Calculated properties

With HSE, we obtain for a defect pair of an As dopant on a Si site and a Ge dopant on a Si site in α-quartz silica (charge 0, spin 1/2, about C1 symmetry, nucleus: O with 2 Si at 1.60 Å, 4.22 Å from the atom with the most spin) (remark: this charge is never the stable one) an atomic p spin population ρp (PAW sphere) of 0.009 electrons.
Calculations on C on N's site next to Ge on Si's site in β-Si3N4 (P63/m) (charge 0, spin 1/2, on the N site with 3 Si at a mean 1.73 Å, about Cs symmetry, nucleus: N with 3 Si at 1.74 to 1.75 Å, 2.84 Å from the atom with the most spin, mean of 2 alike) with HSE yield an atomic p spin population ρp (PAW sphere) of 0.043 electrons.
Calculations on a defect pair of a Sn dopant on a Hf site and a vacant O site in monoclinic hafnium oxide (charge -1, spin 1/2, on the O site with 3 Hf at a mean 2.08 Å, about C1 symmetry, nucleus: O with 3 Hf at 2.07 to 2.18 Å, 2.53 Å from the atom with the most spin) with HSE yield an atomic p spin population ρp (PAW sphere) of 0.011 electrons.
Calculations on Mg on Al's site next to a vacancy of O in alpha-Al2O3 (R-3c) (charge 0, spin 1/2, about C1 symmetry, nucleus: O with 4 Al at 1.87 to 1.99 Å, 1.94 Å from the atom with the most spin) with HSE yield an atomic p spin population ρp (PAW sphere) of 0.020 electrons.